Simulation summary

Q: What does EAM (force field) give for Cu₃Ag₂Ta in P4mm (remark: doubtful: it relaxed to a cell whose proportions differ from the given one's by over 8%)?
A: The volume per atom is 14.8 Å³/atom.

Task: estimate the PBEsol result for HfAuGa in F-43m.
Answer: volume per atom 19.7 Å³/atom